* amorphous InGaZnO4 cooled from the melt at 270 K/ps, Ga atom (bonded to 5 O; 3.58 Å from the defect) at an O vacancy holding two H (charge +2; as one H on metal and a hydroxyl; the missing O was bonded to 2 In and 2 Zn; nearest metals Zn at 1.7 Å, Zn at 1.9 Å, In at 2.9 Å, In at 3.4 Å and Ga at 3.5 Å): LAK on r2SCAN geometries (remark: such values missed their lab check; a learned potential made the glass; includes a lasting rearrangement of the glass) C_Q (e²qQ/h) of ⁷¹Ga 22.7 MHz